DFT results

## a rearranged form of amorphous SiO2 with F, after adsorbing 2.8 HF per nm², 1.45 nm² cell
rev-vdW-DF2//r2SCAN+rVV10 results
remark: a rebuilt layer, which a real surface needn't reach; one patch of a glass that a learned potential made
modification-induced vacuum level shift, measured against the potential deep inside the slab: -0.50 eV

## hydroxylated α-Al2O3(0001) at 15.3 bridging OH per 100 Å², after replacing 0.7 OH per 100 Å² by Cl, surface area of 1.37 nm² per cell
HSE06//r2SCAN+rVV10 results
modification-induced vacuum level shift, measured against the potential deep inside the slab: 0.58 eV

## Si0.5Ge0.5(100)-(2×1), with one H on each dimer atom, after adsorbing 3.3 O per nm², 1.23 nm² cell
HSE06//r2SCAN+rVV10 results
remark: a rebuilt layer, which a real surface needn't reach; one random arrangement of the alloy; r2SCAN+rVV10 missed its lab check on level shifts
modification-induced vacuum level shift, measured against the potential deep inside the slab: 0.08 eV

## silicon (110), monolayer hydrogen-terminated (one H per top Si atom), after 7.2 H per nm² are replaced by chlorine, surface area of 1.25 nm² per cell
r2SCAN+rVV10 results
remark: this method missed its lab check on level shifts
modification-induced vacuum level shift, measured against the potential deep inside the slab: 1.07 eV